B on the Si site in rhombohedral SnGe₃Si₂N₈ (R3̄m) (1 of 4 replaced) was studied in r²SCAN, where its net magnetic moment of the simulation cell (spin only) equals 0.970 Bohr magnetons and its highest spin magnetic moment among all atomic sites equals 0.287 Bohr magnetons.
Within PBEsol, a neutral Cu interstitial in La3SO3 (R-3) (28-atom cell) (remark: doubtful: the moment doesn't fit the electron count, so bands are partly filled on this k-mesh) is found to have a net magnetic moment of the simulation cell (spin only) of 0.875 Bohr magnetons and a highest spin magnetic moment among all atomic sites of 0.151 Bohr magnetons.
A neutral Na vacancy defect in monoclinic sodium permanganate (NaMnO₄) (P2₁/c) (simulation box of 24 atoms) was studied in PBEsol, where its net magnetic moment of the simulation cell (spin only) equals 1 Bohr magnetons and its highest spin magnetic moment among all atomic sites equals 0.206 Bohr magnetons.
A neutral N vacancy defect (site 2 of 6) in trigonal YScAlN₃ (P3m1) (simulation box of 48 atoms) was studied in PBEsol (remark: doubtful), where its net magnetic moment of the simulation cell (spin only) equals 0.125 Bohr magnetons and its highest spin magnetic moment among all atomic sites equals 0.006 Bohr magnetons.
V substituting for Mo in 2H-MoSe2 (P63/mmc) (25% V) was studied in r2SCAN+rVV10, where its net magnetic moment of the simulation cell (spin only) equals 0.987 Bohr magnetons and its highest spin magnetic moment among all atomic sites equals 1.099 Bohr magnetons.
Within PBEsol, Zn substituting for Ga (site 3 of 4) in CdGa5Al5O16 (Cm) (1 in 5) is found to have a net magnetic moment of the simulation cell (spin only) of 0.997 Bohr magnetons and a highest spin magnetic moment among all atomic sites of 0.175 Bohr magnetons.
Within rVV10, Cu on the Zn site in monoclinic CdSnZnO₃ (P2₁/m) (1 of 4 replaced) is found to have a net magnetic moment of the simulation cell (spin only) of 1 Bohr magnetons and a highest spin magnetic moment among all atomic sites of 0.552 Bohr magnetons.
Within HSE06, neutral interstitial Cu in rhombohedral RbYTl₂Cl₆ (R3) (simulation box of 30 atoms) (remark: doubtful) is found to have a net magnetic moment of the simulation cell (spin only) of 0.000 Bohr magnetons and a highest spin magnetic moment among all atomic sites of 0.000 Bohr magnetons.
Within r2SCAN+rVV10, Ni on the Co site (3-fold site) in triclinic Rb₅Co₂O₄ (P1̄) (1 of 8 replaced) is found to have a net magnetic moment of the simulation cell (spin only) of 19 Bohr magnetons and a highest spin magnetic moment among all atomic sites of 2.346 Bohr magnetons.
Sc on the Mo site (site 2 of 4) in triclinic Mo₄SSeTe₆ (P1) (1 of 16 replaced) was studied in BEEF-vdW (remark: doubtful: the moment doesn't fit the electron count, so bands are partly filled on this k-mesh), where its net magnetic moment of the simulation cell (spin only) equals 0.750 Bohr magnetons and its highest spin magnetic moment among all atomic sites equals 0.219 Bohr magnetons.
A neutral Cl vacancy defect in rhombohedral rubidium calcium chloride (RbCaCl₃) (R3c) (simulation box of 30 atoms) was studied in PBEsol, where its net magnetic moment of the simulation cell (spin only) equals 1 Bohr magnetons and its highest spin magnetic moment among all atomic sites equals 0.061 Bohr magnetons.
Within PBEsol, Si substituting for As in zinc-blende InAs (F-43m) (1 in 16) (remark: doubtful) is found to have a net magnetic moment of the simulation cell (spin only) of 0.393 Bohr magnetons and a highest spin magnetic moment among all atomic sites of 0.025 Bohr magnetons.
Within rVV10, a neutral Te vacancy defect in monoclinic CoTeBr (Cm) (simulation box of 36 atoms) (remark: doubtful: it relaxed to a cell whose proportions differ from the given one's by over 8%) is found to have a net magnetic moment of the simulation cell (spin only) of 4 Bohr magnetons and a highest spin magnetic moment among all atomic sites of 1.347 Bohr magnetons.
orthorhombic BaMnZnSe₃ (Cmcm) was studied in r²SCAN, where its net magnetic moment of the simulation cell (spin only) equals 30 Bohr magnetons and its highest spin magnetic moment among all atomic sites equals 4.601 Bohr magnetons.
Within r2SCAN+rVV10, vanadium on the Ta site in monoclinic Mn₂Ta₂O₇ (C2/m) (1 of 6 replaced) (remark: not the ground state) is found to have a net magnetic moment of the simulation cell (spin only) of 30 Bohr magnetons and a highest spin magnetic moment among all atomic sites of 4.274 Bohr magnetons.
A neutral Sn vacancy in HfSn2GeO8 (Cmmm) (24-atom cell) was studied in r²SCAN (remark: doubtful), where its net magnetic moment of the simulation cell (spin only) equals 4 Bohr magnetons.
Within TM, Ge on the P site (next to 4 Al) in triclinic In₃Al₃N₄P₂ (P1) (1 of 4 replaced) (remark: doubtful) is found to have a net magnetic moment of the simulation cell (spin only) of 0.437 Bohr magnetons and a highest spin magnetic moment among all atomic sites of 0.070 Bohr magnetons.
Hg on the Al site (next to 6 Al and 6 Co) in rhombohedral Co₃CuAl₃ (R3m) (with 8.33% mercury) was studied in PBEsol (remark: doubtful: the result may have an error that comes from the set-up or the analysis), where its net magnetic moment of the simulation cell (spin only) equals 14.28 Bohr magnetons.
Within PBEsol, a neutral Sb vacancy defect (site 4 of 5) in triclinic Al₇As₂Sb₅ (P1) (simulation box of 42 atoms) (remark: doubtful) is found to have a net magnetic moment of the simulation cell (spin only) of 0.099 Bohr magnetons and a highest spin magnetic moment among all atomic sites of 0.011 Bohr magnetons.
Ni on the Ga site in zinc-blende gallium antimonide (1 of 16 replaced) was studied in LDA (remark: doubtful: the moment doesn't fit the electron count, so bands are partly filled on this k-mesh), where its net magnetic moment of the simulation cell (spin only) equals 1.889 Bohr magnetons and its highest spin magnetic moment among all atomic sites equals 0.709 Bohr magnetons.
Within r2SCAN+rVV10, Re on the Sb site (next to 6 Se) in rhombohedral Sb₂Se₂Te (R3m) (with 7.14% rhenium) is found to have a net magnetic moment of the simulation cell (spin only) of 2 Bohr magnetons and a highest spin magnetic moment among all atomic sites of 1.280 Bohr magnetons.
Neutral antisite Al on the P sublattice (next to 3 Al and 1 Ga) in rhombohedral Ga₂Al₂NP₃ (R3m) (simulation box of 32 atoms) was studied in r²SCAN (remark: doubtful: the moment doesn't fit the electron count, so bands are partly filled on this k-mesh), where its net magnetic moment of the simulation cell (spin only) equals 0.656 Bohr magnetons and its highest spin magnetic moment among all atomic sites equals 0.102 Bohr magnetons.
Rh on the Zn site in zinc-blende ZnSe (F4̄3m) (1 of 16 replaced) was studied in LDA, where its net magnetic moment of the simulation cell (spin only) equals 2.999 Bohr magnetons and its highest spin magnetic moment among all atomic sites equals 1.548 Bohr magnetons.
Within LDA, neutral antisite Ca on the Sn sublattice in monoclinic K₂CaSnO₄ (P2/m) (simulation box of 32 atoms) is found to have a net magnetic moment of the simulation cell (spin only) of 1.999 Bohr magnetons and a highest spin magnetic moment among all atomic sites of 0.307 Bohr magnetons.
Within r²SCAN, a neutral Ni vacancy defect (site 1 of 4) in monoclinic Pd₃Ni₇ (C2/m) (simulation box of 30 atoms) (remark: doubtful: the k-mesh, or the interpolation on it, may be too coarse) is found to have a net magnetic moment of the simulation cell (spin only) of 18.85 Bohr magnetons.
Within PBEsol, Ba on the Cs site in orthorhombic CsCeCdSe₃ (Cmcm) (1 of 6 replaced) (remark: doubtful: the moment doesn't fit the electron count, so bands are partly filled on this k-mesh) is found to have a net magnetic moment of the simulation cell (spin only) of 6.75 Bohr magnetons and a highest spin magnetic moment among all atomic sites of 1.042 Bohr magnetons.
Within r²SCAN, Cd on the Al site in orthorhombic magnesium aluminate (MgAl₂O₄) (Cmcm) (1 of 20 replaced) is found to have a net magnetic moment of the simulation cell (spin only) of 1 Bohr magnetons and a highest spin magnetic moment among all atomic sites of 0.282 Bohr magnetons.
A neutral Zn vacancy defect (site 1 of 3) in orthorhombic MgZn₆O₇ (Imm2) (simulation box of 28 atoms) was studied in r²SCAN, where its net magnetic moment of the simulation cell (spin only) equals 2 Bohr magnetons and its highest spin magnetic moment among all atomic sites equals 0.398 Bohr magnetons.
Within AM05, a neutral Br vacancy defect in tetragonal Cs₂BrClF₂ (I4mm) (simulation box of 30 atoms) is found to have a net magnetic moment of the simulation cell (spin only) of 1 Bohr magnetons and a highest spin magnetic moment among all atomic sites of 0.645 Bohr magnetons.
Within PBEsol, Co on the Si site in zinc metasilicate ilmenite (1 of 14 replaced) is found to have a net magnetic moment of the simulation cell (spin only) of 1 Bohr magnetons and a highest spin magnetic moment among all atomic sites of 0.685 Bohr magnetons.
Within optB86b-vdW, Te substituting for Br in ZrSe2Br2 (C2/m) (1 in 12) is found to have a net magnetic moment of the simulation cell (spin only) of 1 Bohr magnetons and a highest spin magnetic moment among all atomic sites of 0.350 Bohr magnetons.
P substituting for S (4-fold site) in BaCe2ZnS5 (I4/mcm) (1 in 20) was studied in PBEsol, where its net magnetic moment of the simulation cell (spin only) equals 7 Bohr magnetons and its highest spin magnetic moment among all atomic sites equals 0.850 Bohr magnetons.